Ru (0001), bare, reaction Hf(MeCp)2Me(OMe) → C14H19HfO* + H* (by C-H scission; Hf(MeCp)2Me(OMe) = methoxo(methyl)bis(methylcyclopentadienyl)hafnium) at a full inhibitor layer of bis(dimethylamino)dimethylsilane (bound by SiMe2(NMe2)2 → SiC6H17N2* + ½ H2; 1.9 per nm²), 1.57 nm² cell; r²SCAN+rVV10 (remark: the inhibitors move aside, over an unknown barrier); q_B(reacting C, TS) from Bader charge analysis: -0.14 e; q_B(reacting H, TS) from Bader charge analysis: -0.05 e